Calculated properties

Compound	Symmetry	System	Theory	Density of states within about 0.4 eV of the Fermi level [states/eV per atom]
PtY4Se2S	P2/m, no. 10	Y-site Hf (Hf_{Y}) (next to 2 Pt, 1 S and 3 Se), 1 in 16	rev-vdW-DF2	0.542